First-principles data

[r2SCAN meta-GGA] AuZnBa₂ (#156): formation energy = -0.34 eV per atom